Computed values

CaNi3O5(12-1) surface (space group P21/m) was studied in r2SCAN meta-GGA, where its surface energy equals 1.47 J/m2.
ZrPtGe (space group P63mc) (temperature: 300) was studied in r2SCAN meta-GGA, where its lattice thermal conductivity along c at 300 K by the Boltzmann equation in r2SCAN equals 4.93 W/(m K).